Computed values

According to SevenNet-l3i5 (machine-learned potential), HfMoN2 in P-3m1 has a mean atomic volume of 11 Å^3/atom.